## substrate-free HfO2 film with a thickness of 3 cation layers, cut parallel to the (111) plane of the polar Pca21 crystal, polar axis c, with 4 H2O taken up on each face per 45 Å² cell
LDA on r2SCAN+rVV10 geometries results
remark: not checked against measurements; some molecules are loosely bound and turn easily; sensitive to the arrangement of H
vacuum level offset ΔE_vac (positive polar face minus negative polar face): -2.35 eV

## substrate-free ZrO2 film with a thickness of 8 cation layers, cut parallel to the (101) plane of the polar Pca21 crystal, polar axis c, with 3 × (O replaced by NH) on each face per 37 Å² cell, faces named by its polarization as cut
r2SCAN on r2SCAN+rVV10 geometries results
remark: not checked against measurements; the film left that phase as it relaxed, and what it became depends on the search; sensitive to the arrangement of H
vacuum level offset ΔE_vac (positive polar face minus negative polar face): 0.00 eV

## substrate-free Hf0.5Zr0.5O2 film with a thickness of 5 cation layers, cut parallel to the (111) plane of the polar Pca21 crystal, polar axis c, Hf and Zr in alternate planes, with 2 × (O replaced by NH) on each face per 45 Å² cell
r2SCAN+rVV10 results
remark: not checked against measurements; sensitive to the arrangement of H
vacuum level offset ΔE_vac (positive polar face minus negative polar face): -1.49 eV
ionization energy shift with respect to the bare film (referenced to the bulk band edge, average of both faces): -1.13 eV